Calculated properties

## MoOCl4(ads) → MoCl4(ads) + O(ads) on Mo(110) at a Cl precoverage of 5.3 nm⁻², periodic surface cell of 1.12 square nanometres
rev-vdW-DF2 results
remark: this method missed its lab check on clean surfaces' barriers; the layer rearranges into a higher form than its reference, and a lower one may exist; it may split as it lands; the saddle has no imaginary mode on a rigid slab; the barrier may be too low, as DFT didn't follow the whole path
barrier height from the adsorbed reactant to the transition state: 0.45 eV
reverse barrier height, E_b,rev, from products at infinite separation on the surface: 1.21 eV